Simulation summary

Y$_3$C$_3$SCl [C2/m], wavelength: 633, thickness: 10 by r2SCAN+rVV10 → colour coordinate b* 3, chroma in the L*a*b* color space 4, flat-surface solar absorptance 47 %, luminous transmittance in daylight (10 nm film) 81 %, photon-energy span of the hyperbolic band 1.59 eV, difference in reflectivity between polarization directions at a wavelength of 633 nm 72 points
TlTaSe$_2$ [P6$_3$/mmc], wavelength: 633, thickness: 200 by PBEsol → colour coordinate b* 2, chroma in the L*a*b* color space 2, flat-surface solar absorptance 57 %, luminous transmittance in daylight (200 nm film) 0.0 %, photon-energy span of the hyperbolic band 0.16 eV, difference in reflectivity between polarization directions at a wavelength of 633 nm 11 points
NaLiAu [Pnma], wavelength: 633, thickness: 10 by PBE → colour coordinate b* 46, chroma in the L*a*b* color space 47, flat-surface solar absorptance 32 %, luminous transmittance in daylight (10 nm film) 67 %, photon-energy span of the hyperbolic band 0.00 eV, difference in reflectivity between polarization directions at a wavelength of 633 nm 6 points
Sr$_2$Pd$_2$GeP [P$\bar{6}$m2], wavelength: 633, thickness: 10 by PBEsol → colour coordinate b* 13, chroma in the L*a*b* color space 13, flat-surface solar absorptance 41 %, luminous transmittance in daylight (10 nm film) 53 %, photon-energy span of the hyperbolic band 0.98 eV, difference in reflectivity between polarization directions at a wavelength of 633 nm 41 points
K$_2$MgPd$_2$ [P4/nmm], wavelength: 633, thickness: 10 by PBEsol → colour coordinate b* 1, chroma in the L*a*b* color space 6, flat-surface solar absorptance 40 %, luminous transmittance in daylight (10 nm film) 63 %, photon-energy span of the hyperbolic band 0.00 eV, difference in reflectivity between polarization directions at a wavelength of 633 nm 26 points
BaPtBi [P63/mmc], wavelength: 633, thickness: 10 by PBEsol → colour coordinate b* 21, chroma in the L*a*b* color space 21, flat-surface solar absorptance 52 %, luminous transmittance in daylight (10 nm film) 47 %, photon-energy span of the hyperbolic band 0.24 eV, difference in reflectivity between polarization directions at a wavelength of 633 nm 25 points
ThAsSe [P4/nmm], wavelength: 555, thickness: 200 by PBEsol → colour coordinate b* -9, chroma in the L*a*b* color space 9, flat-surface solar absorptance 51 %, luminous transmittance in daylight (200 nm film) 0.0 %, photon-energy span of the hyperbolic band 0.97 eV, difference in reflectivity between polarization directions at a wavelength of 555 nm 13 points
K$_3$Cd$_{16}$ [P4/nnc], wavelength: 800, thickness: 10 by r2SCAN → colour coordinate b* -2, chroma in the L*a*b* color space 4, flat-surface solar absorptance 32 %, luminous transmittance in daylight (10 nm film) 20 %, photon-energy span of the hyperbolic band 0.00 eV, difference in reflectivity between polarization directions at a wavelength of 800 nm 17 points